{"compound": "Sr2LaSbS2", "space_group": "P-3m1", "method": "r2SCAN+rVV10", "net spin moment [μB/atom]": 0.0}
{"compound": "Rh3GaSb", "space_group": "P-6m2", "method": "r²SCAN", "mean atomic volume [Å³ per atom]": 16}